When Heusler-type trimanganese silicide is calculated with PBEsol+DMFT, the maximum PM-phase persistent d-shell moment is 2.217 μ_B and the instantaneous d-shell moment (maximum over sites) is 2.695 μ_B.

We ran PBEsol+DMFT on Sc3Fe2Co6Ni [No. 166] and found that its maximum PM-phase persistent d-shell moment is 1.578 μ_B, its instantaneous d-shell moment (maximum over sites) is 2.252 μ_B and its quasi-particle mass in units of the bare band mass is 2.365.